Formula; Case; Theory; Remark; s-projected atomic spin population (PAW sphere) [electrons]; l = 1 projected spin population in the atom's PAW augmentation sphere [electrons]; Local d spin magnetization in the PAW sphere [electrons]
low-density amorphous InGaZnO4 (5.53 g/cm³); "Zn atom (neighbours O at 1.94, 1.99, 2.04 and 2.35 Å; nearest metal Ga at 2.96 Å; 6.34 Å from the defect) at an O vacancy holding one H (charge 0; as H on metal; the missing O was bonded to 1 In, 2 Ga and 1 Zn; nearest metals Ga at 1.8 Å, In at 2.5 Å, Ga at 2.6 Å, Zn at 2.6 Å and Zn at 3.3 Å)"; r2SCAN meta-GGA; "a learned potential made the glass; it may ionize in a larger cell; this form is never the stable one in HSE06"; 0.004; 0.000; 0.001